Calculated properties

| crystal | symmetry | case | method | remark | result |
|---|---|---|---|---|---|
| Y$_{4}$InGaN$_{6}$ | P2/m | - | rev-vdW-DF2 | doubtful: it includes the strain energy of another functional's geometry | formation energy -1.28 eV/atom |
| Cs2PbCl2At2 | I4/mmm | at 3 GPa | PET-MAD-S 1.6 (machine-learned potential) | - | volume 39.5 Å³/atom |
| LuAl | Pm-3m | ε_[001] = -1.6%, uniaxial | SCAN+rVV10 | - | calculated band gap 0.00 eV |
| RbKCaSnO$_{4}$ | P2/m | - | r²SCAN | - | shortest distance from Rb to its first shell of neighbours 2.853 Å; longest distance from Rb to its first shell of neighbours 2.924 Å |
| BiAsSeTe$_{2}$ | P2/m | - | r²SCAN+D3(BJ) | - | density 6.840 g/cm³; mean distance to the nearest neighbour 2.842 Å; lattice constant a 7.241 Å; lattice constant b 4.126 Å; lattice constant c 10.34 Å; β of the conventional cell 103.7 ° |
| TaWN2 | Pmn21 | - | HSE | - | calculated band gap 0.00 eV |
| Mg4SnS3Se2 | Imm2 | - | HSE | - | calculated band gap 1.25 eV |
| BaLaTe$_{2}$ | R-3m | biaxially strained by -1% in the (0001) plane | SevenNet-0 (machine-learned potential) | - | volume 39.1 Å³/atom |
| dititanium carbide | P-3m1 | - | r²SCAN | - | density 4.491 g/cm³; mean distance to the nearest neighbour 2.113 Å; lattice constant a 3.059 Å; lattice constant c 4.915 Å; shortest distance from Ti to another atom 2.113 Å |
| cubic CaZrF6 | Fm-3m | +1.6% biaxial strain in the (001) plane | DD-RSH-CAM | - | calculated smallest direct gap 14.32 eV |
| Te2SeSO8 | #8 | - | r²SCAN | - | lattice constant a 13.06 Å; lattice constant b 6.665 Å; density 4.448 g/cm³; mean distance to the nearest neighbour 1.717 Å; β of the conventional cell 108.3 °; shortest distance from Se to its first shell of neighbours 1.695 Å |
| Cd$_{2}$Ni$_{3}$Si | R-3m | - | SevenNet-0 (machine-learned potential) | - | volume 14.1 Å³/atom |